First-principles data

1. orthorhombic GeSnC3 (Imm2): MVS theoretical bandgap energy 0.0 eV